With r2SCAN+rVV10, we obtain for a film of hexagonal Cr2AlC (0001) on cubic LaPd3 (111) a work of separation of 3.22 J/m², a shortest interatomic distance across the interface of 2.52 Å and a CPD of 1.01 eV.
Calculations on a film of hexagonal Os (10-10) on cubic TaN (100) with r2SCAN+rVV10 yield a work of separation of 4.42 J/m², a shortest interatomic distance across the interface of 2.37 Å and a CPD of 2.05 eV.